First-principles data

1. Nb2TaCo3 [Cm]: PET-OMat-S (machine-learned potential) bulk elastic modulus 186 GPa